{"compound": "BaYO3", "space_group": "Imma", "method": "AM05", "wavenumber of the lowest-lying optical phonon at the Brillouin zone centre (negative if imaginary) [cm-1]": 55.64}
{"compound": "cubic perovskite LaAlO3", "system": "+2.25% shear strain between [001] and [110]", "method": "WC", "remark": "without LO-TO splitting", "highest-frequency Γ mode without LO–TO splitting [cm-1]": 698}
{"compound": "SiO2", "space_group": "P3121", "system": "at 5 GPa", "method": "rev-vdW-DF2", "remark": "doubtful: it includes the strain energy of another functional's geometry", "enthalpy difference with respect to the P6222 structure [meV atom⁻¹]": -72.38}
{"compound": "ordered Ge0.25Si0.75", "space_group": "P3m1", "method": "DFT (r2SCAN)", "V/N [Å³ per atom]": 20.7}